amorphous B47N29Si24 at 2.443 g/cm³ was studied in r2SCAN+rVV10 (remark: a learned potential made the glass), where its Cahill-Pohl minimum thermal conductivity at 300 K equals 1.6 W/(m K), its Cahill-Pohl minimum thermal conductivity at high temperature equals 2.3 W/(m K), its longitudinal speed of sound equals 9.53 km/s and its transverse speed of sound equals 5.54 km/s.

amorphous Ge17Te45Se38 was studied in r2SCAN+rVV10 (remark: a learned potential made the glass; its conductivities tend to be high), where its Cahill-Pohl minimum thermal conductivity at 300 K equals 0.24 W/(m K), its Cahill-Pohl minimum thermal conductivity at high temperature equals 0.24 W/(m K), its longitudinal speed of sound equals 2.12 km/s and its transverse speed of sound equals 1.16 km/s.

Within r2SCAN+rVV10, melt-quenched amorphous Te₀.₅As₀.₄Ge₀.₁ (remark: a learned potential made the glass; its conductivities tend to be high) is found to have a Cahill-Pohl minimum thermal conductivity at 300 K of 0.26 W/(m K), a Cahill-Pohl minimum thermal conductivity at high temperature of 0.26 W/(m K), a longitudinal speed of sound of 2.29 km/s and a transverse speed of sound of 1.22 km/s.

Within r2SCAN+rVV10, melt-quenched amorphous B₀.₄₂Zn₀.₄Si₀.₁₈O₁.₃₉ (remark: a learned potential made the glass) is found to have a Cahill-Pohl minimum thermal conductivity at 300 K of 1.1 W/(m K), a Cahill-Pohl minimum thermal conductivity at high temperature of 1.2 W/(m K), a longitudinal speed of sound of 5.43 km/s and a transverse speed of sound of 2.88 km/s.

Within r2SCAN+rVV10, melt-quenched amorphous B₆₈C₃₂ (density 1.972 g/cm³) (remark: a learned potential made the glass) is found to have a Cahill-Pohl minimum thermal conductivity at 300 K of 1.7 W/(m K), a Cahill-Pohl minimum thermal conductivity at high temperature of 3.1 W/(m K), a longitudinal speed of sound of 11.4 km/s and a transverse speed of sound of 6.82 km/s.

Within r2SCAN+rVV10, amorphous Ta59La41 oxide (remark: a learned potential made the glass) is found to have a Cahill-Pohl minimum thermal conductivity at 300 K of 0.73 W/(m K), a Cahill-Pohl minimum thermal conductivity at high temperature of 0.79 W/(m K), a longitudinal speed of sound of 4.13 km/s and a transverse speed of sound of 2.13 km/s.

amorphous Si45Al23Zn21Ba11 oxide was studied in r2SCAN+rVV10 (remark: a learned potential made the glass), where its Cahill-Pohl minimum thermal conductivity at 300 K equals 0.94 W/(m K), its Cahill-Pohl minimum thermal conductivity at high temperature equals 1.1 W/(m K), its longitudinal speed of sound equals 5.31 km/s and its transverse speed of sound equals 2.88 km/s.

Within r2SCAN+rVV10, melt-quenched amorphous Zn₀.₆₈W₀.₂In₀.₁₂O₁.₄₆ (remark: a learned potential made the glass) is found to have a Cahill-Pohl minimum thermal conductivity at 300 K of 0.79 W/(m K), a Cahill-Pohl minimum thermal conductivity at high temperature of 0.86 W/(m K), a longitudinal speed of sound of 4.31 km/s and a transverse speed of sound of 2.10 km/s.

amorphous Zn33Sn26In21Ga20 oxide was studied in r2SCAN+rVV10 (remark: a learned potential made the glass), where its Cahill-Pohl minimum thermal conductivity at 300 K equals 0.93 W/(m K), its Cahill-Pohl minimum thermal conductivity at high temperature equals 1.0 W/(m K), its longitudinal speed of sound equals 5.07 km/s and its transverse speed of sound equals 2.55 km/s.

melt-quenched amorphous In₀.₇₉Mg₀.₂₁O₁.₃₉₅ was studied in r2SCAN+rVV10 (remark: a learned potential made the glass), where its Cahill-Pohl minimum thermal conductivity at 300 K equals 0.94 W/(m K), its Cahill-Pohl minimum thermal conductivity at high temperature equals 1.1 W/(m K), its longitudinal speed of sound equals 5.19 km/s and its transverse speed of sound equals 2.66 km/s.

melt-quenched amorphous Si₀.₆₃N₀.₃₇ (density 2.482 g/cm³) was studied in r2SCAN+rVV10 (remark: a learned potential made the glass), where its Cahill-Pohl minimum thermal conductivity at 300 K equals 1.3 W/(m K), its Cahill-Pohl minimum thermal conductivity at high temperature equals 1.7 W/(m K), its longitudinal speed of sound equals 8.49 km/s and its transverse speed of sound equals 5.09 km/s.

amorphous In64Si20Zn16 oxide was studied in r2SCAN+rVV10 (remark: a learned potential made the glass), where its Cahill-Pohl minimum thermal conductivity at 300 K equals 0.92 W/(m K), its Cahill-Pohl minimum thermal conductivity at high temperature equals 1.0 W/(m K), its longitudinal speed of sound equals 5.02 km/s and its transverse speed of sound equals 2.53 km/s.

amorphous La54Y24Al22 oxynitride with 39% N was studied in r2SCAN+rVV10 (remark: a learned potential made the glass), where its Cahill-Pohl minimum thermal conductivity at 300 K equals 0.78 W/(m K), its Cahill-Pohl minimum thermal conductivity at high temperature equals 0.86 W/(m K), its longitudinal speed of sound equals 4.94 km/s and its transverse speed of sound equals 2.49 km/s.

Within r2SCAN+rVV10, amorphous Sn55Ga29Al16 oxide (remark: a learned potential made the glass) is found to have a Cahill-Pohl minimum thermal conductivity at 300 K of 1.1 W/(m K), a Cahill-Pohl minimum thermal conductivity at high temperature of 1.2 W/(m K), a longitudinal speed of sound of 5.62 km/s and a transverse speed of sound of 2.95 km/s.

Within r2SCAN+rVV10, amorphous Si60Ba40 oxide (remark: a learned potential made the glass) is found to have a Cahill-Pohl minimum thermal conductivity at 300 K of 0.74 W/(m K), a Cahill-Pohl minimum thermal conductivity at high temperature of 0.80 W/(m K), a longitudinal speed of sound of 4.40 km/s and a transverse speed of sound of 2.33 km/s.

Within r2SCAN+rVV10, melt-quenched amorphous In₀.₇₃Si₀.₁₄W₀.₁₃O₁.₇₆₅ (remark: a learned potential made the glass) is found to have a Cahill-Pohl minimum thermal conductivity at 300 K of 0.86 W/(m K), a Cahill-Pohl minimum thermal conductivity at high temperature of 0.95 W/(m K), a longitudinal speed of sound of 4.69 km/s and a transverse speed of sound of 2.40 km/s.